Calculated properties

- LuTiSeO$_{6}$ (P312, no. 149), at a pressure of 4 GPa: PBE lattice parameter a 5.052 Å, cell parameter along the c axis 4.667 Å, density ρ 6.405 g/cm³, mean NN distance 1.953 Å, smallest first-neighbour distance of titanium 1.960 Å, maximum first-shell bond length around titanium 1.960 Å
- Mn$_{6}$Co$_{2}$CN (P4/mmm, no. 123): PET-OMat-S (machine-learned potential) isotropic shear modulus μ (Hill approximation) 57.98 GPa, E$_{Hill}$ 148.2 GPa, elastic stiffness coefficient c$_{11}$ 221.9 GPa, elastic stiffness coefficient c$_{12}$ 51.48 GPa, elastic stiffness coefficient c$_{13}$ 55.71 GPa, elastic stiffness coefficient c$_{33}$ 233.9 GPa
- ordered CuS$_{0.5}$Se$_{0.5}$ (P3m1, no. 156), +2% equibiaxial strain in (0001), other strain components zero: PET-OMat-S (machine-learned potential) strain-induced change in total energy 8.729 meV/atom, mean biaxial stress (tension positive) 3.601 GPa
- Cd2SSe (R-3m): r²SCAN theoretical energy gap 0.19 eV
- SiO2 (I41/amd): LDA enthalpy of formation -3.06 eV per atom [lab value: SiO2 (α-quartz, P3121): formation enthalpy = -217 kcal/mol (298 K)]
- ScCu$_{2}$InS$_{4}$ (I$\bar{4}$, no. 82), (100)-plane biaxial strain: +1.5%: PBEsol cell parameter along the c axis 11.27 Å, density ρ 4.162 g/cm³, mean NN distance 2.339 Å, smallest first-neighbour distance of sulfur 2.295 Å, maximum first-shell bond length around sulfur 2.479 Å, strain along the (100) plane normal -2.328 %
- ScSi$_{2}$TaO$_{8}$ (I$\bar{4}$m2, no. 119), (110)-plane biaxial strain: -0.75%: r2SCANh theoretical energy gap 5.09 eV
- LuBa$_{2}$Cu$_{3}$O$_{6}$ (P4/mmm, no. 123), (001)-plane biaxial strain: -2.4%: r²SCAN (remark: doubtful: the average over energy may be far from the value at the Fermi level itself, and can even change the other way) mean density of states in a window of roughly ±0.4 eV centred on E$_{F}$ 0.221 states/eV per atom
- PtPd$_{3}$Ge$_{2}$Si$_{2}$ (Amm2, no. 38): r2SCAN+rVV10 mean density of states in a window of roughly ±0.2 eV centred on E$_{F}$ 0.212 states/eV per atom
- SrMgF4 (Pmn21): r²SCAN theoretical minimum direct energy gap 6.884 eV
- MnFePd$_{3}$Ni$_{3}$ (P4mm, no. 99), (001)-plane biaxial strain: -1.5%: PBEsol lattice parameter a 3.669 Å, cell parameter along the c axis 7.354 Å, density ρ 10.17 g/cm³, mean NN distance 2.513 Å, smallest first-neighbour distance of nickel 2.429 Å, maximum first-shell bond length around nickel 2.608 Å
- Hf$_{2}$SiN$_{4}$ (Cc, no. 9): PBE directionally averaged hole effective mass (harmonic mean) 2.041 m0
- Pd$_{2}$Ge (P6$_{3}$/mmc, no. 194), at a pressure of 2.5 GPa: PBEsol theoretical energy gap 0.00 eV
- rhombohedral BiFeO3 (R3c), +1.6% uniaxial strain along [0001]: PBE (remark: not the ground state) net magnetic moment μ 0.81 μ_B/atom [lab value: BiFeO3 (perovskite): saturation moment per atom = 0.01 μB (in a saturating field, 5 K, weak ferromagnetism of canted antiferromagnet, epitaxial film, SQUID magnetometry)]
- HfSnS$_{2}$Se$_{2}$, isolated sheet: r²SCAN (remark: doubtful) EA 6.21 eV
- titanium carbide (P3m1, no. 156): PET-OMat-S (machine-learned potential) lowest optical-branch frequency at the BZ center (negative for an imaginary mode) -210.2 cm⁻¹